DFT results

Calculations on VMo$_{2}$N$_{3}$ (R32) with SevenNet-l3i5 (machine-learned potential) yield a softest optical mode frequency at q = 0 (negative if unstable) of 61.26 cm-1. Calculations on ordered CdS$_{0.5}$Se$_{0.5}$ (P3m1) (at 2 GPa) with PBE+D4 yield a softest optical mode frequency at q = 0 (negative if unstable) of 25.65 cm-1. Calculations on cadmium metastannate (R32) (+3% biaxial strain in the (0001) plane, other dimensions held) with DFT-r2SCAN yield a softest optical mode frequency at q = 0 (negative if unstable) of 64.85 cm-1. Calculations on D022 TiAl3 (I4/mmm) (at 1.5 GPa) with EAM (force field) (remark: doubtful: it relaxed to a cell whose proportions differ from the given one's by over 8%) yield a softest optical mode frequency at q = 0 (negative if unstable) of 229.3 cm-1. Calculations on a freestanding sheet of tungsten diselenide with PET-MAD-S 1.6+D3(BJ) (machine-learned potential) yield a softest optical mode frequency at q = 0 (negative if unstable) of 160.1 cm-1. With DFT-PBE, we obtain for GaBO3 (R-3c) (on the lattice of InBO3) a softest optical mode frequency at q = 0 (negative if unstable) of -78.98 cm-1, a direction-averaged optical dielectric constant of 4.407 and a directionally averaged long-wavelength refractive index of 2.099. With PET-MAD-S 1.6 (machine-learned potential), we obtain for Sn2PbP2 (P-4m2) a softest optical mode frequency at q = 0 (negative if unstable) of -57.84 cm-1. Calculations on SrFe$_{2}$ZrO$_{6}$ (Imm2) with MACE-MPA-0 (machine-learned potential) yield a softest optical mode frequency at q = 0 (negative if unstable) of -177.2 cm-1. Calculations on γ-titanium monohydride (P4$_{2}$/mmc) (+3% biaxial strain in the (001) plane) with DFT-PBE yield a softest optical mode frequency at q = 0 (negative if unstable) of 188.4 cm-1. In experiments on unstrained PbTiO3 (P4mm), the electronic permittivity is 6.25. In experiments on unstrained PbTiO3 (tetragonal, P4mm), the refractive index is 2.75 (at 589 nm). With DFT-PBE, we obtain for tetragonal PTO (-0.5% biaxial strain in the (001) plane) a softest optical mode frequency at q = 0 (negative if unstable) of 94.97 cm-1, a direction-averaged optical dielectric constant of 6.130, a directionally averaged long-wavelength refractive index of 2.476 and a birefringence (n$_{e}$ − n$_{o}$) of -0.059. Calculations on ordered CuIn$_{0.75}$Ga$_{0.25}$O$_{2}$ (P2/m) with MACE-MPA-0 (machine-learned potential) yield a softest optical mode frequency at q = 0 (negative if unstable) of 35.18 cm-1. Calculations on HfZrO4 (Cmmm) (-1.5% biaxial strain in the (001) plane) with DFT-PBEsol yield a softest optical mode frequency at q = 0 (negative if unstable) of 85.45 cm-1, a direction-averaged optical dielectric constant of 4.960 and a directionally averaged long-wavelength refractive index of 2.227. With MACE-MPA-0 (machine-learned potential), we obtain for TaCoRe (P3m1) a softest optical mode frequency at q = 0 (negative if unstable) of 51.24 cm-1. With DFT-r2SCAN, we obtain for KSnSb (P6$_{3}$mc) a softest optical mode frequency at q = 0 (negative if unstable) of 32.50 cm-1. Calculations on LiAgH$_{2}$ (Pmn2$_{1}$) with DFT-PBE yield a softest optical mode frequency at q = 0 (negative if unstable) of 54.94 cm-1, a direction-averaged optical dielectric constant of 6.368 and a directionally averaged long-wavelength refractive index of 2.523. Calculations on GaSc$_{2}$N$_{3}$ (P$\bar{3}$m1) with DFT-PBE yield a softest optical mode frequency at q = 0 (negative if unstable) of 108.7 cm-1. With DFT-PBEsol, we obtain for gallium(III) oxide (R3m) (on the lattice of Al2O3) a softest optical mode frequency at q = 0 (negative if unstable) of 126.1 cm-1. With PBE+D3(BJ), we obtain for SrAl4 (I4/mmm) a softest optical mode frequency at q = 0 (negative if unstable) of 67.10 cm-1. With SevenNet-l3i5 (machine-learned potential), we obtain for Sc4YAlN6 (C2/m) a softest optical mode frequency at q = 0 (negative if unstable) of -67.79 cm-1. With MACE-MPA-0 (machine-learned potential), we obtain for LaMnPS (P4/nmm) (remark: doubtful: it relaxed to a cell whose proportions differ from the given one's by over 8%) a softest optical mode frequency at q = 0 (negative if unstable) of 79.29 cm-1. With PET-MAD-S 1.6 (machine-learned potential), we obtain for SnAs2S2Te2 (I-4m2) a softest optical mode frequency at q = 0 (negative if unstable) of -239.7 cm-1. Calculations on Si5C4Ge (I-4) (+1% biaxial strain in the (001) plane, other dimensions held) with DFT-PBE yield a softest optical mode frequency at q = 0 (negative if unstable) of 217.8 cm-1. Calculations on PdPtS$_{4}$O$_{10}$ (P$\bar{1}$) with rVV10 yield a softest optical mode frequency at q = 0 (negative if unstable) of 59.66 cm-1. Calculations on CuAlTi2O6 (R3) (-3% uniaxial strain along [1-100]) with rigid-ion Morse (force field) yield a softest optical mode frequency at q = 0 (negative if unstable) of 113.7 cm-1.